Formula; Case; Theory; Remark; Barrier to jump into a neighbouring Zr vacancy [eV]
substitutional beryllium on an zirconium site in a-Zr41Si11N48; averaged over sites; RPBE on r2SCAN geometries; "not checked against measurements; a learned potential made the glass; other atoms move most in some hops; some hops don't start from their lowest state; sites were chosen for an easy hop of the host's atom"; 0.77